First-principles data

Sn3Ge12Si [No. 160], +1.6% biaxial strain in the (0001) plane
functional: r²SCAN+rVV10
mean in-plane stress, positive in tension: 2.257 GPa

PoSe3 [Im-3m], +2.25% biaxial strain in the (001) plane
functional: DFT (r2SCAN)
mean in-plane stress, positive in tension: 2.956 GPa

In3AlN3As [No. 6], -2.4% biaxial strain in the (100) plane
functional: DFT (LDA)
remark: doubtful: the k-mesh, or the interpolation on it, may be too coarse
mean in-plane stress, positive in tension: -5.978 GPa

Cr3Fe [No. 63], -2.4% biaxial strain in the (001) plane
functional: DFT (r2SCAN)
mean in-plane stress, positive in tension: -11.13 GPa

Ba6SnO8 [Fm-3m], -3% biaxial strain in the (001) plane
functional: DFT-PBEsol
mean in-plane stress, positive in tension: -5.553 GPa

ζ′-Au5Sn, +3% biaxial strain in the (0001) plane, other dimensions held
functional: DFT-PBEsol
mean in-plane stress, positive in tension: 7.575 GPa

Ni2Ag2In5Bi [No. 156], -3% biaxial strain in the (0001) plane
functional: DFT (r2SCAN)
mean in-plane stress, positive in tension: -2.846 GPa

GaAlBi2 [No. 25], +3% biaxial strain in the (001) plane
functional: BEEF-vdW
mean in-plane stress, positive in tension: 1.457 GPa

Cd2Zn3Ga3 [No. 155], +3% biaxial strain in the (0001) plane
functional: DFT-PBEsol
mean in-plane stress, positive in tension: 0.222 GPa

Na2NiO2 [No. 71], -1.5% biaxial strain in the (100) plane
functional: DFT (r2SCAN)
mean in-plane stress, positive in tension: -3.018 GPa

RbGaHf2O6 [No. 123], +4.5% biaxial strain in the (110) plane, other dimensions held
functional: DFT-PBEsol
mean in-plane stress, positive in tension: 13.17 GPa

MnCo7 [Fm-3m], +1% biaxial strain in the (001) plane
functional: DFT-PBEsol
mean in-plane stress, positive in tension: 2.600 GPa